{"compound": "triclinic RbNp2Cl8", "space_group": "P-1", "method": "r²SCAN+rVV10", "magnetization M [μB/atom]": 0.64}
{"compound": "monoclinic KCeRhS3", "space_group": "P21/m", "method": "r²SCAN+rVV10", "magnetization M [μB/atom]": 0.00}
{"compound": "monoclinic PbMgMn2Cl8", "space_group": "P2/m", "method": "r²SCAN+U+rVV10", "magnetization M [μB/atom]": 0.00}
{"compound": "monoclinic Gd2C2Cl", "space_group": "C2/c", "method": "DFT (r2SCAN)", "magnetization M [μB/atom]": 0.00}
{"compound": "monoclinic Na2HgMnCl6", "space_group": "P21/c", "method": "r²SCAN+U", "magnetization M [μB/atom]": 0.00}
{"compound": "monoclinic La4Ti9Si4O30", "space_group": "C2/m", "method": "r²SCAN+U", "magnetization M [μB/atom]": 0.09}
{"compound": "V2RhGa", "space_group": "P4/mmm", "method": "DFT (r2SCAN)", "magnetization M [μB/atom]": 0.00}
{"compound": "rhombohedral CuNi2Fe3(PO4)6", "space_group": "R3", "method": "r²SCAN+U", "magnetization M [μB/atom]": 0.42}
{"compound": "rhombohedral Tl3MnO6", "space_group": "R-3", "method": "DFT (r2SCAN)", "magnetization M [μB/atom]": 0.08}
{"compound": "triclinic MgW4O12", "space_group": "P1", "method": "r²SCAN+U", "magnetization M [μB/atom]": 0.00}
{"compound": "tetragonal MgTi2Co3", "space_group": "P4/mmm", "method": "DFT (r2SCAN)", "magnetization M [μB/atom]": 0.24}
{"compound": "FeIn2Cl8", "space_group": "C2/m", "method": "r²SCAN+U+rVV10", "magnetization M [μB/atom]": 0.00}
{"compound": "orthorhombic Y2Mg3In", "space_group": "Fmmm", "method": "DFT (r2SCAN)", "magnetization M [μB/atom]": 0.11}
{"compound": "orthorhombic CsGdMgSe3", "space_group": "Cmcm", "method": "r²SCAN+rVV10", "magnetization M [μB/atom]": 0.00}
{"compound": "HfVIrAl", "space_group": "F-43m", "method": "DFT (r2SCAN)", "magnetization M [μB/atom]": 0.75}
{"compound": "monoclinic K3Sc2PuS6", "space_group": "C2/m", "method": "DFT (r2SCAN)", "magnetization M [μB/atom]": 0.00}